Computed values

Within r2SCAN+rVV10, wurtzite Al0.67Sc0.33N:Mg (6.25% of cation sites) with compensating N vacancies (2.08% of N sites) (zero pressure, one Al29Sc16Mg3N47 SQS) is found to have a mean Born effective charge of Al, ⊥ c of 2.62 e, a mean Z*_33 of Al (3 ∥ c) of 2.76 e, a mean Born effective charge of Sc, ⊥ c of 2.98 e, a mean Z*_33 of Sc (3 ∥ c) of 3.25 e, a mean Born effective charge of Mg, ⊥ c of 1.80 e and a mean Z*_33 of Mg (3 ∥ c) of 1.81 e.
(Al + Ta)-doped rutile TiO2 (8-f.u. cell, Ti sites substituted with 1 Al and 1 Ta) (lowest-energy configuration found, (110) film under 0% biaxial strain, space group Cm) was studied in r2SCAN+rVV10 (remark: not checked against measurements; for one orientation of the dopants), where its normalised weight w_O at the valence band edge equals 0.98, its Ti contribution to the conduction band minimum equals 0.87, its O contribution to the conduction band minimum equals 0.07 and its Ta contribution to the conduction band minimum equals 0.06.
A N_O-H_i pair in cubic magnesia (MgO) (Fm-3m, No. 225) (lowest-energy configuration for each charge state) was studied in HSE06 (remark: the pair may not be bound; not checked against measurements), where its lowest principal value of the defect elastic dipole, q = -2, Fermi energy at the valence-band maximum (expansion positive) equals 16.5 eV, its median eigenvalue of P_ij for q = -2 and E_F = E_v (positive = lattice expansion) equals 18.7 eV and its maximum principal elastic dipole, charge -2, E_F − E_VBM = 0 (positive for expansion) equals 19.8 eV.
Within r2SCAN+rVV10, an O atom (bonded to H and C, and to Al of the surface) of intact adsorbed iPrOH on amorphous Al2O3 with 7.2 OH per nm² (coverage 0.90 per nm²) (remark: one small patch, and a learned potential made the glass; the surface is metastable, as it has a lower form) is found to have a d_O-H of 0.97 Å, a d_O-C of 1.47 Å, a length of the O-Al bond to the substrate of 1.97 Å and a vertical position with respect to the top non-H surface atom prior to adsorption of -0.1 Å.